Task: estimate the r²SCAN+rVV10 result for a film of antimony(0001) on zirconia(111) (baddeleyite structure) (remark: this method failed a lab check: a work of adhesion's change between two substrates).
Answer: reversible work per unit area to separate the interface into two free surfaces 0.320 J/m2 and effective work of adhesion min(W_sep, 2γ_metal) 0.325 J/m2